[DFT (PBEsol)] hexagonal CaCuBi in P6_3mc, Sb_Bi defect, 1 in every 8 substituted: ΔE_sub = -0.5 eV
[MACE-MPA-0 (machine-learned potential)] rhombohedral Mg3Y4Sn in R-3m, Pb_Mg defect (next to 3 Mg, 3 Sn and 8 Y), 1 in every 12 substituted: ΔE_sub = -0.9 eV
[DFT (PBEsol)] monoclinic Cd3Hg2Se2Te3 in Cm, Bi_Te defect (next to 4 Cd), 1 in every 9 substituted: ΔE_sub = 1.8 eV
[r2SCAN meta-GGA] tetragonal Mg3Pt12Ge in P4/mmm, Cd_Mg defect (site 1 of 2), 1 in every 6 substituted: ΔE_sub = 1.6 eV
[r2SCAN meta-GGA] La6GeTe5 in C2/m, Br substituting for Te (site 3 of 3), 1 in 15: ΔE_sub = 0.4 eV
[DFT (PBEsol)] ScIn3GaN5 in R3m, Sn substituting for In (site 1 of 3), 1 in 9: ΔE_sub = 0.3 eV
[vdW-DF2] beta-zirconium monosilicide in Cmcm, Ga_Si defect, 1 in every 12 substituted (remark: doubtful: it includes the strain energy of another functional's geometry): ΔE_sub = 0.2 eV
[DFT (PBEsol)] trigonal PdFeTe2 in P-3m1, Cu_Pd defect, 1 in every 9 substituted (remark: doubtful): ΔE_sub = 0.5 eV